Simulation summary

1. Ca2HfIr3 (P63/mmc, No. 194): PET-OMat-S (machine-learned potential) volume 19.6 A^3/atom
2. Ba3SrSn2Te6 (P1): hybrid DFT (HSE06) (remark: doubtful: the cells may differ in a second way, such as a distortion that only some of them made, so their differences needn't come from the stated change) volume 40.1 A^3/atom